Calculated properties

α-cristobalite SiO2(101) slab bearing 4.9 single silanols (≡Si-OH) per square nanometer of surface, band of the Hf-Cl stretch of Cl bonded to Hf (the lower in wavenumber of 2 such; one mode per cell) at the reacting site after the step Ta-O-H* + HfCl4 → Ta-O-HfCl3* + HCl (earlier: TaCl5 binds at O-H and loses Cl as HCl, then H2O replaces the grafted group's Cl with OH, releasing HCl (four times)), slab model with a cell area of 1.6 nm² by r²SCAN+rVV10 (remark: the product may have lower forms) → average interatomic distance in the bonds that stretch 2.417 Å, k∥ (Cartesian, interatomic, along the bond) 8.9 eV/Å²
addition MoOCl3(g) + SiH2Cl2(g) → Mo(SiH2ClO)Cl4(g) by ωB97X-D3(BJ) → entropy of activation at 298 K with respect to the free reactants (doublet channel, 1 bar standard state) -190.3 J/(mol K), zero-point energy correction to the activation enthalpy from separated reactants (doublet pathway) 4.1 kJ/mol
gaseous SF4Cl, name: chlorotetrafluorosulfur by G0W0@ωB97X-D3(BJ)//ωB97X-D3(BJ) (remark: not checked against measurements) → BE of occupied level 13 (levels counted from the highest, degeneracies grouped) 21.2 eV, BE of occupied level 14 (levels counted from the highest, degeneracies grouped) 25.0 eV, BE of occupied level 15 (levels counted from the highest, degeneracies grouped) 27.0 eV, BE of occupied level 16 (levels counted from the highest, degeneracies grouped) 38.1 eV, BE of occupied level 17 (levels counted from the highest, degeneracies grouped) 39.1 eV
gaseous Ge(OH)(iPr-amd), name: (N,N'-diisopropylacetamidinato)(hydroxo)germanium by G0W0@ωB97X-D3(BJ)//ωB97X-D3(BJ) → BE of occupied level 13 (levels counted from the highest, degeneracies grouped) 14.4 eV, BE of occupied level 14 (levels counted from the highest, degeneracies grouped) 14.9 eV, BE of occupied level 15 (levels counted from the highest, degeneracies grouped) 15.4 eV, BE of occupied level 16 (levels counted from the highest, degeneracies grouped) 15.7 eV, BE of occupied level 17 (levels counted from the highest, degeneracies grouped) 16.0 eV, BE of occupied level 18 (levels counted from the highest, degeneracies grouped) 16.9 eV
amorphous indium gallium zinc oxide with an atomic ratio of In:Ga:Zn = 10:1:1, O atom (bonded to 1 In, 1 Ga and 1 Zn; 3.72 Å from the defect) at interstitial H (charge -1; as a hydroxyl; nearest metals In at 2.4 Å, In at 2.7 Å, In at 2.8 Å, Ga at 2.9 Å and In at 3.4 Å) by r²SCAN (remark: such values missed their lab check; a learned potential made the glass; the structure isn't a minimum in HSE06; it may ionize in a larger cell; metals trap two of the electrons, and in HSE06 such forms are almost never as stable as charge +1; includes a lasting rearrangement of the glass) → C_Q(¹⁷O) 4.92 MHz, EFG tensor asymmetry 0.51
F⁻-induced Si–C bond scission in Si(OH)3–CH3 (low-k SiCOH cluster model) in aqueous solution, 6 additional explicit water molecules, 1 M etchant, associative mechanism by r²SCAN-D4/SMD//B3LYP-D4 (remark: this method missed its lab check; the change with temperature is unreliable) → base-10 logarithm of the per-bond Eyring rate in s⁻¹ at 80 °C and an etchant concentration of 1 mol L⁻¹ -9.4
GaF3(01-12) at its fivefold site, ligand transfer F* + AlH(CH3)2 → H* + AlF(CH3)2, which hands H to a top Ga atom (originally bonded to 5 F), 2.01 nm² cell by ωB97M-V//r²SCAN+rVV10 (remark: not checked against measurements) → adsorption energy of the reactant in the initial state, negative when bound -2.75 eV, overall reaction energy, separated reactants to separated products -0.59 eV, final-state energy before desorption, relative to the separated reactants -3.21 eV, energy change on desorption of the gaseous product 2.62 eV
clean (110) face of InAs, reaction Si (adatom) + In (top layer) → Si (top layer) + In (adatom) (incorporation of an adatom), 1.57 nm² simulation cell by rev-vdW-DF2//r²SCAN+rVV10 (remark: not checked against measurements) → E_inc (negative = favorable) -1.23 eV
corundum (aluminium oxide), Cl_O–F_O, ground-state structure at each charge state q by DD-r²SCAN (remark: the pair may not be bound; not checked against measurements) → Ω_rel for q = +2 with EF at the valence-band maximum 15.1 Å³, relaxation volume of the defect with charge +2, electron chemical potential at the CBM 31.2 Å³, linear strain dependence of the formation energy under in-plane biaxial tension on (001), defect charge +2, Fermi level pinned at the valence band edge -144 meV/%, strain sensitivity of the defect formation energy under [100] uniaxial tensile stress, signed minimum over orientations (q = +2, Fermi level at VBM) -97 meV/%, maximum strain derivative of the defect formation energy over orientations, uniaxial tension along [100], charge state +2, Fermi level at the VBM -27 meV/%
NbC (niobium(IV) carbide) in #225, N trapped at a vacancy of Nb, 5 Nb neighboring N, with off-lattice displacement of host C by r²SCAN → ħω_min of the three N normal modes (frozen host) 52 meV, energy quantum of the second-highest of the three localised nitrogen vibrations with the host held fixed 54 meV, ħω_max of the three N modes (fixed host) 55 meV
vacant O site in amorphous In–Zn oxide (In:Zn = 1:3), 153-atom supercell, sample 1 by HISS + transition-state theory with r²SCAN prefactors (remark: a learned potential made the glass; not checked against measurements; corrected for the glass's own relaxation) → activation energy of diffusion for the defect in the +2 charge state, 100–400 °C 1.62 eV, log10 of the diffusion prefactor in cm²/s (charge +2, 100 to 400 °C) -1.1
interstitial N2 molecule in a-InGaZnO of composition In:Ga:Zn = 2:2:1, relative to N2 in the gas phase, for EF at the conduction band minimum by r²SCAN (remark: a learned potential made the glass; not checked against measurements; without dispersion) → SD of E_f over sites next to voids (q = 0) 0.44 eV
3C-carborundum, Mg_Si defect, 3C polytype, charge 0, spin 1, about C3v symmetry, nucleus: Si with 4 C at 1.84 to 1.89 Å, 1.84 Å from the atom with the most spin, mean of 3 alike by r²SCAN on HSE06 geometries → Voronoi atomic spin population ρ -0.002 electrons
distorted, bare (100) slab of cubic TaN, Cl atom (bonded to Ta of the surface) of the adsorbed product of the step MoO2Cl2 → MoO2Cl* + Cl*, coverage = 0.65/nm2 by PBEsol ΔSCF on r²SCAN+rVV10 geometries (remark: not checked against measurements; the thin slab distorts; the surface is metastable, as it has a lower form; the program warned about the relaxation's electronic state; the slab is probably too thin, so it may be 0.4 eV off; the product may have lower forms) → Cl 2p3/2 BE shift (after adding the work function of the surface without adsorbates, reference: Cl attached to Mo in MoO2Cl2 vapor) -4.84 eV
pristine Mo(110) slab, band of the umbrella of CH3 bonded to Si (one mode per cell) at the reacting site before the step Cl* + SiMe3* → SiMe3Cl (earlier: SiMe3Cl dissociates at its bond to Cl), slab model with a cell area of 1.1 nm² by rev-vdW-DF2 (remark: not checked against measurements) → infrared band strength per cell for out-of-plane polarisation 1.3 km/mol
amorphous In-Ga oxide (In:Ga = 1:5), In atom (bonded to 6 O; 3.85 Å from the defect) at an O vacancy (charge +2; the missing O was bonded to 3 Ga; nearest metals Ga at 2.1 Å, Ga at 2.3 Å, Ga at 2.7 Å, Ga at 2.7 Å and Ga at 3.8 Å) by r²SCAN (remark: not checked against measurements; a learned potential made the glass; without the cell's charged background, about 0.2 eV higher per unit of positive charge; with the core hole its sign may differ) → In 1s binding energy shift in the initial-state approximation, relative to the In mean in the pristine film 0.37 eV, defect-induced initial-state shift in the In 1s binding energy of the same atom 0.56 eV
first transition state in the aqueous cleavage of the Si-O bond of Si(OH)3-OAl(OH)2(H2O) (a cluster model of a silicate of Al) by HF2⁻, 3 further explicit waters, etchant at 1 mol/L, associative path; at this point: Si-F forms by ωB97M-V/SMD//B3LYP-D4 → Si–O(leaving group) Wiberg bond index 0.78, IAO partial charge of the central Si 1.89 e, IAO atomic charge on the departing O atom -1.08 e, forming-bond Si–F Wiberg index 0.29
beta-Ga2O3 in C2/m, Hf on Ga's site next to Li on Ga's site, charge 0, spin 1/2, on the Ga site with 6 O at a mean 2.00 Å and the Ga site with 6 O at a mean 2.00 Å, about C1 symmetry, nucleus: Li with 6 O at 1.98 to 2.15 Å, part of the defect, 2.13 Å from the atom with the most spin by HSE06 → ⁷Li isotropic hyperfine coupling constant -1.61 MHz, anisotropic ⁷Li hyperfine constant b (A∥ = a + 2b) 2.58 MHz, ⁷Li quadrupolar coupling constant CQ 0.14 MHz, Voronoi atomic spin population ρ -0.001 electrons
unsupported 6-cation-layer Hf0.5Zr0.5O2 (-111) slab cleaved from the monoclinic P21/c phase, Hf and Zr in alternate planes, bare, doped with 1 Ce for Hf per 44 Å² cell, dopants in the outermost cation layer by PBEsol on r²SCAN+rVV10 geometries (remark: the same calculation in r2SCAN+rVV10 missed its lab check) → E(Ce at site) − E(Ce at mid-film), negative if favorable -1.000 eV per Ce
ordered Hf0.5Zr0.5O2 in #7, Al_Zr–H_i, polar orthorhombic phase, Hf and Zr in alternate (001) planes, charge +1, spin 1/2, about C1 symmetry, nucleus: O with 1 Zr at 2.04 Å, 1 Hf at 2.11 Å and 1 O at 2.28 Å, with the most spin by HSE06 (remark: a lower, rearranged state exists) → ¹⁷O principal hyperfine coupling constant (smallest in magnitude) 52.5 MHz, principal component of A(¹⁷O) with the second-largest magnitude 54.1 MHz, ¹⁷O principal hyperfine coupling constant (largest in magnitude) -240 MHz, core spin-polarisation contribution to A_iso(¹⁷O) 84.2 MHz
amorphous InZnO_x (In/Zn = 1/1), Zn atom (bonded to 4 O; 2.40 Å from the defect) at interstitial H (charge +1; as a hydroxyl; nearest metals In at 2.4 Å, Zn at 2.4 Å, In at 2.7 Å, Zn at 2.7 Å and In at 2.7 Å) by HSE06 on r²SCAN geometries (remark: such values missed their lab check; a learned potential made the glass) → QCC C_Q for Zn-67 18.4 MHz
Mo in place of one Ti atom 0.8 Å below the Si/Ti-terminated TiSi(210) surface, axes b < c < a by RPBE on rescaled rev-vdW-DF2 geometries (remark: the same calculation in rev-vdW-DF2 missed its lab check on pure metals) → substitutional formation energy E_form (Mo supplied by solid molybdenum, Ti removed to solid titanium) 0.68 eV, segregation energy relative to the equivalent site 5.1 Å below the surface (negative if this site is favored) -0.19 eV
gaseous Cr(CO)4(PMe3), name: tetracarbonyl(trimethylphosphine)chromium by G0W0@ωB97X-D3(BJ)//ωB97X-D3(BJ) (remark: not checked against measurements) → BE of occupied level 13 (levels counted from the highest, degeneracies grouped) 15.0 eV, BE of occupied level 14 (levels counted from the highest, degeneracies grouped) 15.3 eV, BE of occupied level 15 (levels counted from the highest, degeneracies grouped) 15.4 eV, BE of occupied level 16 (levels counted from the highest, degeneracies grouped) 15.5 eV, BE of occupied level 17 (levels counted from the highest, degeneracies grouped) 15.6 eV, BE of occupied level 18 (levels counted from the highest, degeneracies grouped) 16.0 eV
diamond-cubic germanium, Sb_Ge–V_Ge, at the measured lattice, charge -1, spin 1, about C3v symmetry, nucleus: Ge with 3 Ge at 2.48 to 2.50 Å, with the most spin, mean of 3 alike by HSE06 (remark: the ground state is unsure; probably depends on the cell's size) → Voronoi atomic spin population ρ 0.231 electrons, s-orbital spin population in the atom's PAW sphere 0.047 electrons, p-orbital spin population in the atom's PAW sphere 0.094 electrons, Nd↑ − Nd↓ in the atom's PAW sphere 0.002 electrons
bare monoclinic HfO2(-111), O atom (in C11H10Co2O5; bonded to C; one of 3 alike) of the adsorbed product of the step CCTBA → CO* + C11H10Co2O5* (CCTBA dissociates at its Co-C bond), coverage 0.76 per nm² by r²SCAN on r²SCAN+rVV10 geometries (remark: the product may have lower forms) → O Bader charge (ground state) -1.15 e, initial-state O 1s CLS range over like atoms (max − min) 0.13 eV
amorphous SiO2 between Ru(0001) electrodes with 1.1 more O per nm², Si on Ru's site (in the electrode's outer plane; nearest its centre are Si at 0.0 Å, Ru at 2.5 Å and Ru at 2.5 Å) in a stack by PBEsol on r²SCAN geometries (remark: atoms' shifts narrowly missed their lab check; one small model of the interface) → defect-induced Ru 3d core-level binding energy shift (initial-state approximation, mean of 2 atoms at 2.8 Å from the defect centre, lower-valued of 2 groups there) -0.08 eV, defect-induced ΔEB(Ru 3d) (initial state, one atom 2.8 Å from the defect center, higher of 2 distinct values there) 0.17 eV, defect-induced initial-state O 1s core-level shift for one atom 3.2 Å from the defect center -1.07 eV, defect-induced initial-state O 1s core-level shift for one atom 3.5 Å from the defect center -0.10 eV, defect-induced initial-state Ru 3d core-level shift for one atom 3.5 Å from the defect center -0.03 eV, average initial-state Ru 3d BE shift due to the defect for 2 atoms 3.7 Å from its center -0.05 eV
reaction MoBr4(g) + 6 Si2Cl6(g) → MoSi2(s) + 4 SiBrCl3(g) + 6 SiCl4(g), per MoBr4 consumed by CCSD(T) with measured sublimation enthalpies and rev-vdW-DF2's formation energy of the solid → enthalpy change of the reaction at 298 K -5.70 eV
amorphous phase of Al3O3N, reaction Al-O + H2 → Al-H + H-O of one molecule with one Al-O bond, one typical site, r(Al–O) = 1.76 Å, CN of attacked Al = 2 O + 2 N, CN of leaving O = 3 Al, θ(Al–O–Al) = 93°, 137° from the reacting bond by rev-vdW-DF2 on r²SCAN+rVV10 geometries (remark: barely checked against measurements; a learned potential made the glass; other bonds change too; probably about 0.2 eV too low, to judge by coupled cluster on molecules; the search is unsure in glasses with a metal; the attacked bond doesn't fully break) → transition state energy ETS (referenced to the free gas and pristine glass) 2.37 eV, activation energy relative to the molecule's lowest-energy state next to the bond 1.72 eV
gas-phase reaction Hf(CH3)2Cp2 + Si(OH)(OSiH3)3 → Hf(CH3)2Cp(OH) + Si(OSiH3)3(cyclo[CHCHCHCHCH]), second reactant: a molecular model of a lone silanol; surface modeled: silica by PW6B95-D3(BJ) on a saddle from the learned potential OrbMol-v2 (remark: not checked against measurements; DFT didn't confirm this saddle) → saddle-point electronic energy on the singlet PES relative to the reactant asymptote 128.0 kJ/mol
interphase-boundary diffusion of Ru along coincidence-matched Cu(111)/Ta-terminated WC-prototype TaN(0001), 4:3 heterointerface supercell, azimuthal angle 30°, misfit strain of -0.6% and -0.6% accommodated in TaN by PBEsol (remark: the same calculation in r2SCAN missed its lab check; an idealized interface) → E(substitutional Ru) − E(most stable Ru state there) 0.00 eV
Si–O bond cleavage in SiF3-OSi(OH)3 (a cluster model of SiO2) by HF2⁻ in aqueous solution, 4 additional explicit water molecules, 1 M etchant, associative mechanism by PBE0-D3(BJ)/SMD//B3LYP-D4 (remark: this method missed its lab check; the change with temperature is unreliable) → base-10 logarithm of the per-bond Eyring rate in s⁻¹ at 80 °C and an etchant concentration of 1 mol L⁻¹ 8.6
B-on-Si substitution at the coincidence heterointerface of Pnma NiSi(010) and bilayer graphene (BLG), substitution on the most compressed Si site at one solute atom per 1.13 nm², 4:21 surface-cell supercell, twisted 12.6°, graphene strained by 2.4% and 1% by r²SCAN+rVV10 (remark: not checked against measurements; an idealized interface, with no sites tried inside the graphene) → bulk-to-segregation-site energy difference for the solute, substitutional in bulk NiSi as reference (negative = exothermic segregation) -0.24 eV